Calculated properties

AgAuSc2O4 in P2/c, No. 13 | HSE | calculated band gap: 3.3 eV
TcBe4Si in F-43m, No. 216 | r²SCAN | volume: 9 Å³/atom
HgGa2S4 in I-42m | r²SCAN | formation energy: -0.7 eV/atom
(1 0 0)-oriented Sr2P7I surface in P213, No. 198 | r²SCAN | surface energy: 0.3 J/m2
KHf2N3 in I4/mmm | HSE | calculated band gap: 2.5 eV
dolomite-type SrSn(BO3)2 | HSE | calculated least direct gap: 6.37 eV | calculated band gap with spin-orbit coupling: 5.85 eV
Sr16AuZr7O32 in P-1, No. 2 | r2SCAN0 | formation energy: -3.2 eV/atom
CsAlTa4Te4 in P4/m, No. 83 | r2SCAN+rVV10 | density: 7.77 g/cm³ | energy above competing phases: 45 meV/atom | cohesive energy: 5.37 eV/atom | states at Fermi level: 0.11 per eV per atom
LiReO3 in Pccn, No. 56 | r²SCAN | volume: 9 Å³/atom
Lu2Zn6Th2O6S7 in P-4m2, No. 115, point defect V_O^0, O-rich | r²SCAN | formation energy: 7.0 eV
IrRe2O6 in P42/mnm, No. 136 | r²SCAN | density: 11.23 g/cm³ | cohesive energy: 5.69 eV/atom | states at Fermi level: 0.147 per eV per atom
Nb3Sb2Te5 in I-43m | HSE | calculated least direct gap: 1.50 eV
NaCa3SbO6 in R-3c, No. 167 | r²SCAN | calculated band gap: 4.1 eV
Ag2FeO4 in Fd-3m, No. 227 | r²SCAN | calculated least direct gap: 0.37 eV
Sc2Zr2GeSi2Se in Cmcm, No. 63 | r²SCAN | formation energy: -1.2 eV/atom
CoNi2Pt7 in P2/m, No. 10 | r²SCAN | volume: 14 Å³/atom
Cd3ZnTe2Se2 in Pmn21 | HSE | calculated least direct gap: 1.50 eV | calculated band gap with spin-orbit coupling: 1.32 eV
SiSe in C2/m | vdW-DF-cx | formation energy: -0.2 eV/atom
Nb3Al2C in P4132, No. 213 | r2SCAN+rVV10 | formation energy: -0.6 eV/atom
Y(BF4)3 in P3121 | r²SCAN | density: 2.15 g/cm³ | energy above competing phases: 78 meV/atom | cohesive energy: 5.42 eV/atom
Nd2Te3O12 in P-3m1, No. 164 | HSE (remark: 4f levels left out) | calculated band gap: 4.2 eV
Na2Mg3Fe5O10 in P-1, No. 2 | r2SCAN+U+rVV10 | bulk modulus: 156 GPa
TiSi in Cmcm, No. 63 | r²SCAN | formation energy: -0.8 eV/atom [measured: TiSi (Pnma): formation enthalpy = -39.2 kcal/mol, or -0.85 eV/atom (298 K)]
Sr4Mg2Sb2S3 in P-3m1, No. 164 | r2SCAN+rVV10 | shear modulus: 32 GPa | Young's modulus: 78 GPa